DFT results

clean platinum (111) surface, HfCl4 adsorbed on a full inhibitor layer of butylphosphonic acid (bound by BuPO3H2 → PC4H10O3* + ½ H2; 4.8 per nm²), 1.67 nm² slab cell, gas phase at 10 Pa by transition-state theory on r²SCAN+rVV10 (remark: not checked against measurements; with estimated vibrations) → log10 of the equilibrium fractional coverage by the intact molecule, ignoring reactions (250 °C) -4.3
clean tungsten (110) surface, reaction Si2Cl6 → Si(SiCl3)Cl2* + Cl* at a full inhibitor layer of butanethiol (bound by BuSH → C4H9S* + ½ H2; 6.1 per nm²), less one molecule per cell,, 1.48 nm² slab cell, gas phase at 10 Pa by transition-state theory on optB88-vdW//r²SCAN+rVV10 (remark: not checked against measurements; from a constrained structure, not a true saddle; other bonds change too; the product can fall back, so it assumes a further step that takes 1 s; the reference layer relaxed to a lower form; the top may be a constrained point on the way into the layer; with estimated vibrations) → log10 of the net rate per site in s⁻¹, ignoring competing reactions (250 °C) -13.3, log10 of the net rate per site in s⁻¹, ignoring competing reactions (400 °C) -13.6, log10 of the net rate per site in s⁻¹, ignoring competing reactions (550 °C) -13.7
a-Al₂O₃ (7.2 OH/nm²), reaction [C7H5O2]* + MoCl5 → Cl* + [C7H5O2]MoCl4* at a full inhibitor layer of benzoic acid (bound by PhCOOH + OH* → C7H5O2* + H2O; 4.5 per nm²), less one molecule per cell,, 1.11 nm² slab cell, gas phase at 10 Pa by transition-state theory on HSE06-D3(BJ)//r²SCAN+rVV10 (remark: not checked against measurements; a chelated product may be lower; a product has no bond to the surface, and might desorb; from a constrained structure, not a true saddle; one patch of a glass that a learned potential made; other bonds change too; the product can fall back, so it assumes a further step that takes 1 s; the slab has a lower form; with estimated vibrations) → log10 of the net rate per site in s⁻¹, ignoring competing reactions (250 °C) -16.5, log10 of the net rate per site in s⁻¹, ignoring competing reactions (400 °C) -15.7, log10 of the net rate per site in s⁻¹, ignoring competing reactions (550 °C) -15.4
clean copper (111) surface, reaction C12H28NSi* → CH2* + C11H26NSi* at a full inhibitor layer of (dimethylamino)dimethyl(octyl)silane (bound by SiMe2(nOct)(NMe2) → SiC12H28N* + ½ H2; 1.3 per nm²), surface cell area 1.48 nm² by optB88-vdW//r²SCAN+rVV10 (remark: r2SCAN+rVV10 missed its lab check on layers' densities and losses; counts from a higher form of the layer; the products may lie far above their lowest places) → reaction energy (to the adsorbed products) 1.60 eV
a-SiO₂ (4.1 OH/nm²), reaction O-[C3H9Si]* + Ru(EtCp)(NC4H4) → O-Ru(NC4H4)* + [C3H9Si]EtCp (Ru(EtCp)(NC4H4) = (ethylcyclopentadienyl)(pyrrolyl)ruthenium) at a full inhibitor layer of (dimethylamino)trimethylsilane (bound by SiMe3(NMe2) + H* → SiC3H9* + C2H7N; 2.8 per nm²), surface cell area 1.45 nm² by r²SCAN+rVV10 (remark: not checked against measurements; from a constrained structure, not a true saddle; one patch of a glass that a learned potential made; the slab has a lower form) → transition-state energy (relative to the separated reactants) 3.90 eV, activation barrier (from the adsorbed state) 4.52 eV
adsorbate-free Ge(100) with p(2×2) dimer buckling, Si2H6 adsorbed, surface cell area 1.28 nm² by r²SCAN+rVV10 → change in the cell's dipole moment on adsorption (positive if its positive end points outward) 0.24 e Å, zero-point correction to the adsorption energy 0.01 eV, harmonic entropy of adsorption (250 °C, 1 bar) -140 J/(mol K)
clean ruthenium (0001) surface, TaCl5 adsorbed on a full inhibitor layer of (dimethylamino)trimethylsilane (bound by SiMe3(NMe2) → SiC5H14N* + ½ H2; 1.9 per nm²), less one molecule per cell,, surface cell area 1.57 nm² by r²SCAN+rVV10 (remark: not checked against measurements) → molecular adsorption energy (negative if bound) -4.31 eV
bare CoSi2(111), ending in a Si-Co-Si trilayer, reaction Hf(NMe2)4 → Hf(NMe2)3* + NMe2* (Hf(NMe2)4 = tetrakis(dimethylamido)hafnium) at a full inhibitor layer of butanethiol (bound by BuSH → C4H9S* + H*; 3.6 per nm²), less one molecule per cell,, 1.10 nm² cell, gas at 10 Pa by transition-state theory on rev-vdW-DF2//r²SCAN+rVV10 (remark: not checked against measurements; an unconfirmed saddle; the product can fall back, so it assumes a further step that takes 1 s; with estimated vibrations) → log10 of the net rate per site in s⁻¹, ignoring competing reactions (150 °C) -29.1, log10 of the net rate per site in s⁻¹, ignoring competing reactions (250 °C) -27.6, log10 of the net rate per site in s⁻¹, ignoring competing reactions (350 °C) -26.5
a-HfO₂ (6.7 OH/nm²), reaction O-H* + Hf(OiPr)4 → O-Hf(OiPr)3* + iPrOH (Hf(OiPr)4 = tetraisopropoxohafnium) at a full inhibitor layer of aniline (bound by aniline + OH* → C6H6N* + H2O; 4.2 per nm²), less one molecule per cell,, surface cell area 1.19 nm² by ωB97M-V//r²SCAN+rVV10 (remark: not checked against measurements; crowded by its periodic images; from a constrained structure, not a true saddle; one patch of a glass that a learned potential made; the true top may be higher) → activation barrier (from the adsorbed state) 1.12 eV
amorphous MoO3 with 4.1 OH per nm² (a model of molybdenum's native oxide), carrying the product of O-H* + Ru(tmm)(CO)3 → O-Ru(CO)3(tmm·H)*, H2 adsorbed, 1.46 nm² slab cell, gas phase at 10 Pa by transition-state theory on HSE06-D3(BJ)//r²SCAN+rVV10 (remark: not checked against measurements; one patch of a glass that a learned potential made) → log10 of the equilibrium fractional coverage by the intact molecule, ignoring reactions (250 °C) -6.0
amorphous Ta2O5 with 4.7 OH per nm², carrying the product of Ru(PhEt)(Et-chd) → RuC8H12* + C8H10* (and then C8H10 leaves to the gas), reaction Ru(Et-chd)* + H2 → Ru(H2)* + Et-chd (with the co-reactant's H-H bond parted), surface cell area 1.27 nm² by HSE06-D3(BJ)//r²SCAN+rVV10 (remark: not checked against measurements; a barrierless path may exist; a higher saddle may lie on the way; a lower path may exist; includes a rearrangement of the surface; one patch of a glass that a learned potential made; the precursor's own reaction is doubtful; the slab has a lower form) → activation barrier (from the adsorbed state) 1.33 eV
bare TiN(100), reaction Ru(tmm)(CO)3 → Ru(tmm)(CO)2* + CO* (Ru(tmm)(CO)3 = tricarbonyl(trimethylenemethane)ruthenium) at a full inhibitor layer of diethyl sulfide (bound by Et2S → C2H5S* + C2H5*; 2.2 per nm²), 1.78 nm² cell, gas at 10 Pa by transition-state theory on rev-vdW-DF2//r²SCAN+rVV10 (remark: not checked against measurements; a higher saddle may lie on the way; an unconfirmed saddle; its electronic state is in doubt; other bonds change too; the product can fall back, so it assumes a further step that takes 1 s; with estimated vibrations) → log10 of the net rate per site in s⁻¹, ignoring competing reactions (150 °C) -17.6, log10 of the net rate per site in s⁻¹, ignoring competing reactions (250 °C) -15.4, log10 of the net rate per site in s⁻¹, ignoring competing reactions (350 °C) -15.0
hydroxylated hexagonal La2O3(0001), with 10.0 OH per nm², reaction [C4H9S]* + MoCl5 → Cl* + [C4H9S]MoCl4 at a full inhibitor layer of butanethiol (bound by BuSH + OH* → C4H9S* + H2O; 5.8 per nm²), 1.20 nm² cell, gas at 10 Pa by transition-state theory on r²SCAN+rVV10 (remark: not checked against measurements; a higher saddle may lie on the way; an unconfirmed saddle; other bonds change too; the slab has a lower form; the surface has many forms, and lower ones may exist; with estimated vibrations) → log10 of the net rate per site in s⁻¹, ignoring competing reactions (250 °C) -24.0, log10 of the net rate per site in s⁻¹, ignoring competing reactions (400 °C) -18.9, log10 of the net rate per site in s⁻¹, ignoring competing reactions (550 °C) -15.7
β-Si₃N₄(0001) slab with coverages of 6.0 nm⁻² for Si-H and 6.0 nm⁻² for NH, reaction Si-H* + Ru(dmbd)(CO)3 → Si-Ru(CO)3(dmbd·H)* (Ru(dmbd)(CO)3 = tricarbonyl(2,3-dimethylbutadiene)ruthenium), 1.50 nm² slab cell, gas phase at 10 Pa by transition-state theory on HSE06-D3(BJ)//r²SCAN+rVV10 (remark: r2SCAN+rVV10 missed its lab check on sticking probabilities; with estimated vibrations) → log10 of the rate constant of the reaction from the adsorbed state in s⁻¹ (250 °C) -4.1
amorphous TiO2 with 4.1 OH per nm², carrying the product of O-H* + RuCp2 → O-Ru(C5H5)* + CpH, reaction Ru(C5H5)* + H2 → RuH(C5H5)* + H* (with that H on an atom that held the fragment), 1.46 nm² cell, gas at 10 Pa by transition-state theory on rev-vdW-DF2//r²SCAN+rVV10 (remark: not checked against measurements; a lower path may exist; one patch of a glass that a learned potential made; the path runs on past a lower product) → log10 of the reverse rate constant in s⁻¹ (250 °C) 10.1
clean molybdenum (110) surface, reaction MoF6 → MoF4* + F* + F* at a full inhibitor layer of butanal (bound by butanal → C4H7O* + ½ H2; 5.9 per nm²), less one molecule per cell,, 1.54 nm² slab cell, gas phase at 10 Pa by transition-state theory on r²SCAN+rVV10 (remark: not checked against measurements; from a constrained structure, not a true saddle; the adsorbed precursor is ionized, so this holds only at about one per cell; the inhibitors move aside, over an unknown barrier; the rate leaves out the wait in a deeper state, so may be far too fast; the top may be a constrained point on the way into the layer; with estimated vibrations) → Arrhenius activation energy of the reaction from the adsorbed state (400 °C) 0.47 eV, log10 of the prefactor of the reaction from the adsorbed state in s⁻¹ (400 °C) 12.2, log10 of the rate constant of the reaction from the adsorbed state in s⁻¹ (400 °C) 8.6